When ordered TaW0.5Mo0.5 (P4/mmm, No. 123) is calculated with PET-MAD-S 1.6 (machine-learned potential), the energy of formation is -0.1 eV per atom. When AcNaTe2 (R-3m, No. 166) is calculated with r²SCAN-L, the theoretical smallest direct gap is 2.538 eV. We ran AM05 on Cu2V (I4/mmm, No. 139) and found that its density of states within about 0.2 eV of the Fermi level is 0.843 states/eV per atom and its mean Fermi velocity is 4.008 10⁵ m/s. We ran DFT-r2SCAN on MgRbH2F (P4/mmm, No. 123) and found that its lattice constant a is 4.077 Å and its lattice constant c is 4.099 Å. When Ba3CaS4 (Cmmm) is calculated with PET-OMat-S (machine-learned potential), the volume is 31 Å³ per atom. When LiBaInCl6 (P312) is calculated with DFT-r2SCAN (remark: doubtful), the hole mass (harmonic mean over directions) is 4.071 m_e. We ran SCAN+rVV10 on the H_i⁰ defect in Pb7SSe4Te2 (C2/m, No. 12) (supercell of 42 atoms) and found that its theoretical widest gap near the Fermi level is 0.624 eV and its theoretical gap between filled and empty levels is 0.000 eV. When the Ni2Zr2Sc(100) surface (P4/mbm, No. 127) (t_film = 3.6 Å) is calculated with HSE12s, the work function is 3.4 eV. We ran DFT-r2SCAN on the Vac_Mn⁰ defect in GaCoMnNb (F-43m, No. 216) (32-atom supercell, referenced to the pure elements) and found that its defect formation energy is -0.2 eV. When Ru substituting for Si (site 1 of 3) in HP2-SiS2 (P21/c) (1 in 12) is calculated with PET-OMat-S (machine-learned potential), the substitution energy is 2.6 eV. We ran SCAN on CdI2-type hafnium(IV) telluride (remark: doubtful) and found that its density of states within about 0.4 eV of the Fermi level is 0.200 states/eV per atom. When the Ga3ZnY3Ge2(10-10) surface (P-62m, No. 189) (t_film = 12.2 Å) is calculated with DFT-PBEsol, the work function is 3.1 eV. We ran DFT (LDA) on the D022 Pt3V(100) surface (I4/mmm, No. 139) (t_film = 3.8 Å) and found that its density of states within about 0.2 eV of the Fermi level is 1.463 states/eV per atom and its largest spin moment on one atom is 0.000 μB. We ran DFT-PBEsol on the Nb_W⁰ defect (next to 4 Nb and 4 W) in W4Nb3 (R-3m, No. 166) (supercell of 28 atoms) and found that its density of states within about 0.4 eV of the Fermi level is 0.602 states/eV per atom. When the RhRuZrMg(110) surface (F-43m, No. 216) (t_film = 6.7 Å) is calculated with DFT-PBEsol, the density of states within about 0.2 eV of the Fermi level is 0.763 states/eV per atom. When the CuNi2Ti(100) surface (Pmmn, No. 59) (t_film = 4.2 Å) is calculated with AM05 (remark: doubtful: it includes the strain energy of another functional's geometry), the surface energy is 2.4 J/m². When Pd4ScBa2Sb3 (P-4m2, No. 115) is calculated with DFT-r2SCAN, the density of states within about 0.4 eV of the Fermi level is 0.538 states/eV per atom. We ran BEEF-vdW on NiPtFe5Mn (Amm2, No. 38) and found that its net moment is 2.3 μB per atom. When the In4Sr3Ge2(110) surface (C2/m, No. 12) (t_film = 17.2 Å) is calculated with DFT-r2SCAN, the surface energy is 0.7 J/m². We ran DFT-HSE06 on the Va_C⁰ defect (site 1 of 3) in monoclinic V6C5 (C2/m, No. 12) (supercell of 33 atoms, under carbon-rich conditions) (remark: doubtful: it includes the strain energy of another functional's geometry) and found that its defect formation energy is 1.6 eV. When a neutral Mn vacancy in SrCuMnSe3 (Cmcm) (36-atom cell) is calculated with PBEsol+DMFT, the largest lasting moment of a d shell in the paramagnet is 4.171 μB and the largest instantaneous moment of a d shell is 4.255 μB. We ran DFT-PBEsol on the Ti3B3N(001) surface (Cmcm, No. 63) (t_film = 7.5 Å) and found that its work function is 3.9 eV. We ran DFT-r2SCAN on the Fe2Sr2OSe2F2(100) surface (I4/mmm, No. 139) (t_film = 8.0 Å) and found that its work function is 3.4 eV. We ran DFT-PBEsol on Zn2NiY3 (P2/m, No. 10) and found that its bulk modulus is 75 GPa.